First-principles data

Cs2Hg3Ge2S8 (No. 2) by r2SCAN -> theoretical bandgap 2.27 eV
copper germanium sulfide (No. 44), chlorine atom occupying a sulfur lattice site (Cl_S) (next to 3 Cu and 1 Ge), 1 out of 15 by PBEsol -> density of states N(E) averaged over approximately EF ± 0.4 eV 0.199 states/eV per atom
Sc3FeC4 (Immm), (100) surface, 5.0 Å film by r2SCAN+rVV10 -> magnetic moment per atom 0.39 μ_B/atom
Cd2Mn3O8 (No. 12), sulfur atom occupying an oxygen lattice site (S_O) (site 1 of 3), 1 out of 16 by PBEsol (remark: not the ground state) -> total spin magnetic moment of the cell 18 μB, largest on-site spin moment 2.593 μB
Heusler FeCo2Ge by vdW-DF2 -> density of states N(E) averaged over approximately EF ± 0.4 eV 1.202 states/eV per atom, spin polarization around the Fermi energy -64.49 %, largest on-site spin moment 2.836 μB
LaRh2CoB (No. 123), neutral rhodium vacancy (V_Rh), 30-atom supercell, referenced to the pure elements by PBEsol -> E_f 1.01 eV
TiSn2PtS8 (P-3m1), I substituting for S (site 2 of 4), 1 in 24 by r2SCAN+D3(BJ) -> lattice parameter a 3.582 Å, cell length c 23.31 Å, mean distance between the dopant and its 3 nearest neighbours 2.758 Å, volume change per atom 2.756 %
vanadium monosulfide (11-20) (No. 187), film thickness 9.3 Å by r2SCAN (remark: doubtful) -> magnetic moment per atom 0.28 μ_B/atom
Ba2NCl (No. 166), sulfur atom occupying a chlorine lattice site (S_Cl), 1 out of 7 by HSE06 -> theoretical largest spacing between adjacent energy levels near the Fermi level 1.735 eV, theoretical HOMO-LUMO gap 0.000 eV, total spin magnetic moment of the cell 0.999 μB, largest on-site spin moment 0.122 μB
Ti3IrCo2 (No. 164) by HSEsol -> density of states N(E) averaged over approximately EF ± 0.4 eV 0.385 states/eV per atom, spin polarization around the Fermi energy 61.22 %, largest on-site spin moment 1.809 μB
Sr2Cu6As5 (I4/mmm), neutral Sr interstitial, 26-atom cell by HSEsol -> density of states N(E) averaged over approximately EF ± 0.4 eV 0.117 states/eV per atom
Fe2Pt3 (100) (No. 43), film thickness 6.9 Å by HSE06 -> magnetic moment per atom 1.57 μ_B/atom